Computed values

transition-state theory on rev-vdW-DF2//r²SCAN+rVV10 run on amorphous HfO2 with 6.7 OH per nm², HfI4 adsorbed on a full inhibitor layer of (dimethylamino)trimethylsilane (bound by SiMe3(NMe2) + H* → SiC3H9* + C2H7N; 2.5 per nm²), 1.19 nm² cell, gas at 10 Pa (remark: not checked against measurements; one patch of a glass that a learned potential made; with estimated vibrations) finished: log10 of the equilibrium site occupancy (fraction of sites) by the intact molecule at 250 °C, neglecting reactions = -9.0